DFT results

Compound	System	Functional	Remark	Result
amorphous multicomponent oxide with In, Ga and Zn cations in a mole ratio of 1:3:6	O atom (bonded to 1 Ga and 3 Zn; to 1 Ga and 2 Zn without the defect; 3.26 Å from the defect) at an O vacancy holding two H (charge +2; as one H on metal and a hydroxyl; the missing O was bonded to 4 Zn; nearest metals Zn at 1.8 Å, Zn at 2.1 Å, Zn at 2.7 Å, Zn at 2.9 Å and Ga at 3.5 Å)	LAK on r2SCAN geometries	such values missed their lab check; a learned potential made the glass	C_Q(¹⁷O) 2.53 MHz
gallium zinc oxide (amorphous, 5 Ga per 1 Zn)	O atom (bonded to 2 Ga and 1 Zn; 3.22 Å from the defect) at interstitial H (charge -1; as a hydroxyl; nearest metals Ga at 2.5 Å, Zn at 2.5 Å, Ga at 2.6 Å, Ga at 2.7 Å and Ga at 2.9 Å)	r2SCAN	such values missed their lab check; a learned potential made the glass; metals trap two of the electrons	C_Q(¹⁷O) 5.60 MHz; EFG asymmetry parameter η 0.52
indium zinc oxide (amorphous, 1 In per 1 Zn)	O atom (bonded to 4 In; 3.68 Å from the defect) at an O vacancy holding one H (charge +1; as H on metal; the missing O was bonded to 2 In and 2 Zn; nearest metals Zn at 1.9 Å, In at 2.1 Å, Zn at 2.6 Å, In at 3.0 Å and In at 3.6 Å)	r2SCAN	such values missed their lab check; a learned potential made the glass	C_Q(¹⁷O) -2.51 MHz; EFG asymmetry parameter η 0.88
non-crystalline In$_2$O$_3$	O atom (bonded to 4 In at 2.10 to 2.18 Å), defect-free quenched configuration #6	HSE06 on r2SCAN geometries	such values missed their lab check; a learned potential made the glass	C_Q(¹⁷O) 2.27 MHz
indium zinc oxide (amorphous, 1 In per 5 Zn)	O atom (bonded to 1 In and 3 Zn; 3.29 Å from the defect) at an O vacancy (charge 0; the missing O was bonded to 1 In and 3 Zn; nearest metals Zn at 1.7 Å, In at 1.8 Å, Zn at 2.1 Å, Zn at 2.2 Å and Zn at 3.2 Å)	HSE06 on r2SCAN geometries	such values missed their lab check; a learned potential made the glass; includes a lasting rearrangement of the glass	C_Q(¹⁷O) -2.14 MHz
amorphous InGaZnO4 (cooled at 3 K/ps)	O atom (bonded to 3 In at 2.08 to 2.13 Å), defect-free, quenched sample 6	HSE06 on r2SCAN geometries	such values missed their lab check; a learned potential made the glass	C_Q(¹⁷O) 4.86 MHz
indium gallium oxide (amorphous, 1 In per 2 Ga)	O atom (bonded to 1 In and 3 Ga; to 1 In and 2 Ga without the defect; 2.89 Å from the defect) at interstitial H (charge -1; as a hydroxyl; nearest metals Ga at 2.3 Å, Ga at 2.5 Å, In at 2.5 Å, Ga at 2.9 Å and In at 3.0 Å)	HSE06 on r2SCAN geometries	such values missed their lab check; a learned potential made the glass; metals trap two of the electrons, and in HSE06 such forms are almost never as stable as charge +1; includes a lasting rearrangement of the glass	C_Q(¹⁷O) -1.13 MHz
gallium zinc oxide (amorphous, 2 Ga per 1 Zn)	O atom (bonded to 2 Ga and 1 Zn; 3.95 Å from the defect) at interstitial H (charge -1; as a hydroxyl; nearest metals Zn at 2.3 Å, Ga at 2.4 Å, Zn at 2.9 Å, Ga at 2.9 Å and Ga at 3.1 Å)	HSE06 on r2SCAN geometries	such values missed their lab check; a learned potential made the glass; metals trap two of the electrons; includes a lasting rearrangement of the glass	C_Q(¹⁷O) 5.98 MHz
amorphous multicomponent oxide with In, Ga and Zn cations in a mole ratio of 2:3:1	O atom (bonded to 2 In and 1 Ga; 3.47 Å from the defect) at interstitial H (charge +1; as a hydroxyl; nearest metals Ga at 2.6 Å, Zn at 2.6 Å, In at 2.7 Å, In at 2.7 Å and In at 2.7 Å)	r2SCAN	such values missed their lab check; a learned potential made the glass; the structure isn't a minimum in HSE06; includes a lasting rearrangement of the glass	C_Q(¹⁷O) 4.40 MHz; EFG asymmetry parameter η 0.37
amorphous Ga-Zn oxide (Ga:Zn = 1:2)	O atom (bonded to 1 Ga and 2 Zn at 1.83 to 2.01 Å), defect-free, quenched sample 6	HSE06 on r2SCAN geometries	such values missed their lab check; a learned potential made the glass	C_Q(¹⁷O) 4.13 MHz
amorphous Ga-Zn oxide (Ga:Zn = 1:1)	O atom (bonded to 3 Ga; 3.18 Å from the defect) at an O vacancy (charge 0; the missing O was bonded to 2 Ga and 1 Zn; nearest metals Ga at 1.5 Å, Ga at 1.7 Å, Zn at 2.5 Å, Ga at 3.5 Å and Ga at 3.8 Å)	r2SCAN	such values missed their lab check; a learned potential made the glass; the sign means little, as η is near 1	C_Q(¹⁷O) 3.46 MHz; EFG asymmetry parameter η 0.97
indium gallium oxide (amorphous, 1 In per 5 Ga)	O atom (bonded to 3 Ga; 2.80 Å from the defect) at an O vacancy (charge 0; the missing O was bonded to 3 Ga; nearest metals Ga at 1.5 Å, Ga at 1.7 Å, Ga at 1.9 Å, Ga at 3.6 Å and Ga at 3.6 Å)	HSE06 on r2SCAN geometries	such values missed their lab check; a learned potential made the glass	C_Q(¹⁷O) 5.87 MHz
indium zinc oxide (amorphous, 2 In per 1 Zn)	O atom (bonded to 3 In and 1 Zn; 2.96 Å from the defect) at interstitial H (charge -1; as H on metal; nearest metals Zn at 1.8 Å, In at 1.9 Å, Zn at 2.3 Å, Zn at 2.9 Å and In at 3.5 Å)	HSE06 on r2SCAN geometries	such values missed their lab check; a learned potential made the glass; usually not the lowest form at this charge	C_Q(¹⁷O) 3.27 MHz
amorphous multicomponent oxide with In, Ga and Zn cations in a mole ratio of 4:1:1	O atom (bonded to 4 In; 3.83 Å from the defect) at interstitial H (charge -1; as a hydroxyl; nearest metals In at 2.4 Å, Ga at 2.5 Å, In at 2.5 Å, In at 2.6 Å and Zn at 2.7 Å)	r2SCAN	such values missed their lab check; a learned potential made the glass; it may ionize in a larger cell; metals trap two of the electrons, and in HSE06 such forms are almost never as stable as charge +1; includes a lasting rearrangement of the glass; the sign means little, as η is near 1	C_Q(¹⁷O) 1.72 MHz; EFG asymmetry parameter η 0.92
amorphous multicomponent oxide with In, Ga and Zn cations in a mole ratio of 1:4:1	O atom (bonded to 2 In, 1 Ga and 1 Zn; 3.37 Å from the defect) at an O vacancy holding one H (charge -1; as H on metal; the missing O was bonded to 2 Ga and 1 Zn; nearest metals Ga at 1.5 Å, Ga at 1.5 Å, Zn at 2.1 Å, Zn at 3.5 Å and Zn at 3.6 Å)	r2SCAN	such values missed their lab check; a learned potential made the glass; metals trap two of the electrons, and in HSE06 such forms are almost never as stable as charge +1	C_Q(¹⁷O) 3.08 MHz; EFG asymmetry parameter η 0.69
amorphous In-Ga-Zn oxide (In:Ga:Zn = 1:3:2)	O atom (bonded to 2 Ga and 1 Zn; 3.74 Å from the defect) at interstitial H (charge -1; as a hydroxyl; nearest metals Zn at 2.3 Å, Zn at 2.4 Å, Ga at 2.6 Å, In at 2.6 Å and In at 3.0 Å)	HSE06 on r2SCAN geometries	such values missed their lab check; a learned potential made the glass; metals trap two of the electrons, and in HSE06 such forms are almost never as stable as charge +1	C_Q(¹⁷O) 5.71 MHz
amorphous In-Zn oxide (In:Zn = 5:1)	O atom (bonded to 3 In; 3.18 Å from the defect) at interstitial H (charge -1; as a hydroxyl; nearest metals In at 2.6 Å, In at 2.7 Å, In at 2.7 Å, In at 3.0 Å and In at 3.1 Å)	r2SCAN	such values missed their lab check; a learned potential made the glass; it may ionize in a larger cell; metals trap two of the electrons, and in HSE06 such forms are almost never as stable as charge +1; includes a lasting rearrangement of the glass	C_Q(¹⁷O) 4.94 MHz; EFG asymmetry parameter η 0.27
non-crystalline Ga$_2$O$_3$	O atom (bonded to 3 Ga; 3.94 Å from the defect) at interstitial H (charge -1; as a hydroxyl; nearest metals Ga at 2.4 Å, Ga at 2.6 Å, Ga at 3.0 Å, Ga at 3.4 Å and Ga at 3.4 Å)	HSE06 on r2SCAN geometries	such values missed their lab check; a learned potential made the glass; metals trap two of the electrons; includes a lasting rearrangement of the glass	C_Q(¹⁷O) 6.89 MHz
amorphous In-Ga oxide (In:Ga = 3:1)	O atom (bonded to 4 In; 3.14 Å from the defect) at an O vacancy (charge +2; the missing O was bonded to 3 In and 1 Ga; nearest metals Ga at 2.0 Å, In at 2.3 Å, In at 2.7 Å, In at 2.8 Å and In at 3.1 Å)	HSE06 on r2SCAN geometries	such values missed their lab check; a learned potential made the glass	C_Q(¹⁷O) 2.15 MHz
amorphous multicomponent oxide with In, Ga and Zn cations in a mole ratio of 3:1:1	O atom (bonded to 1 In and 2 Ga; 2.43 Å from the defect) at an O vacancy (charge +2; the missing O was bonded to 1 In, 1 Ga and 1 Zn; nearest metals In at 2.1 Å, Ga at 2.1 Å, Zn at 2.4 Å, In at 3.2 Å and Ga at 3.3 Å)	LAK on r2SCAN geometries	such values missed their lab check; a learned potential made the glass	C_Q(¹⁷O) 5.19 MHz
amorphous multicomponent oxide with In, Ga and Zn cations in a mole ratio of 2:1:3	O atom (bonded to 2 In and 2 Zn; 3.13 Å from the defect) at an O vacancy (charge 0; the missing O was bonded to 1 Ga and 3 Zn; nearest metals Ga at 1.6 Å, Zn at 1.7 Å, Zn at 1.9 Å, Zn at 2.4 Å and Zn at 3.4 Å)	r2SCAN	such values missed their lab check; a learned potential made the glass	C_Q(¹⁷O) -2.41 MHz; EFG asymmetry parameter η 0.59
indium gallium oxide (amorphous, 1 In per 1 Ga)	O atom (bonded to 2 In and 1 Ga; 3.92 Å from the defect) at an O vacancy holding two H (charge +2; as one H on metal and a hydroxyl; the missing O was bonded to 3 Ga; nearest metals Ga at 1.9 Å, Ga at 2.0 Å, Ga at 2.4 Å, In at 3.3 Å and Ga at 3.3 Å)	HSE06 on r2SCAN geometries	such values missed their lab check; a learned potential made the glass	C_Q(¹⁷O) 5.56 MHz
gallium zinc oxide (amorphous, 1 Ga per 5 Zn)	O atom (bonded to 1 Ga and 3 Zn; 2.44 Å from the defect) at an O vacancy holding one H (charge -1; as H on metal; the missing O was bonded to 5 Zn; nearest metals Zn at 2.0 Å, Zn at 2.0 Å, Zn at 2.2 Å, Zn at 2.4 Å and Zn at 2.5 Å)	r2SCAN	such values missed their lab check; a learned potential made the glass; it may ionize in a larger cell; metals trap two of the electrons, and in HSE06 such forms are almost never as stable as charge +1	C_Q(¹⁷O) -3.35 MHz; EFG asymmetry parameter η 0.15
amorphous In-Ga-Zn oxide (In:Ga:Zn = 5:1:3)	O atom (bonded to 1 In, 1 Ga and 1 Zn; 2.64 Å from the defect) at an O vacancy holding one H (charge -1; as H on metal; the missing O was bonded to 4 In; nearest metals In at 1.7 Å, In at 1.8 Å, In at 2.2 Å, In at 2.4 Å and Zn at 3.2 Å)	HSE06 on r2SCAN geometries	such values missed their lab check; a learned potential made the glass; it may ionize in a larger cell; metals trap two of the electrons, and in HSE06 such forms are almost never as stable as charge +1; the sign means little, as η is near 1	C_Q(¹⁷O) -4.63 MHz